* SnRu<sub>15</sub>C<sub>64</sub>O<sub>64</sub> (C2/m): HSE calculated band-gap energy (incl. SOC) 0.67 eV
* NiAs-type MgTe, temperature: 300, carriers: electrons, doping: 19: r2SCAN's bands with HSE06's correction to the gap (with spin-orbit coupling) calculated band-gap energy (incl. SOC) 1.26 eV [experimental value: MgTe (phase not stated): band gap = 3.49 eV]
* La<sub>16</sub>Ga<sub>15</sub>SbO<sub>48</sub> (R-3): HSE calculated band-gap energy (incl. SOC) 2.90 eV, ρ 7.19 g/cm³, formation energy with respect to competing phases 58 meV atom⁻¹
* Gd<sub>12</sub>Ta<sub>3</sub>SbO<sub>28</sub> (C2/m): HSE calculated band-gap energy (incl. SOC) 5.06 eV
* Ca<sub>16</sub>Ge<sub>15</sub>O<sub>46</sub>(CO<sub>2</sub>) (P-1): r2SCANh calculated band-gap energy (incl. SOC) 3.59 eV, ρ 4.99 g/cm³, formation energy with respect to competing phases 137 meV atom⁻¹
* Au32TeS15 (P-43m): B3LYP calculated band-gap energy (incl. SOC) 2.90 eV, ρ 8.91 g/cm³, formation energy with respect to competing phases 5 meV atom⁻¹
* BaAg<sub>8</sub>Cd<sub>3</sub>Zn<sub>12</sub>Ga<sub>8</sub>S<sub>32</sub> (P1): r2SCANh calculated band-gap energy (incl. SOC) 2.66 eV, ρ 4.46 g/cm³, formation energy with respect to competing phases 30 meV atom⁻¹
* LuAg<sub>8</sub>Zn<sub>16</sub>Al<sub>7</sub>O<sub>32</sub> (I-42m): r2SCANh calculated band-gap energy (incl. SOC) 1.54 eV, ρ 5.89 g/cm³, formation energy with respect to competing phases 108 meV atom⁻¹
* Ba<sub>8</sub>Bi<sub>15</sub>TaO<sub>48</sub> (P312): HSE calculated band-gap energy (incl. SOC) 2.81 eV
* Ca<sub>7</sub>BeTi<sub>8</sub>Te<sub>8</sub>O<sub>48</sub> (P312): HSEsol calculated band-gap energy (incl. SOC) 4.32 eV, ρ 4.67 g/cm³
* LuBi<sub>3</sub>Nb<sub>12</sub>O<sub>36</sub> (Cm): r2SCANh calculated band-gap energy (incl. SOC) 3.41 eV, ρ 6.30 g/cm³, formation energy with respect to competing phases 20 meV atom⁻¹
* Ag<sub>8</sub>BiGa<sub>7</sub>O<sub>16</sub> (C2/m): r2SCANh calculated band-gap energy (incl. SOC) 1.97 eV, ρ 7.51 g/cm³, formation energy with respect to competing phases 53 meV atom⁻¹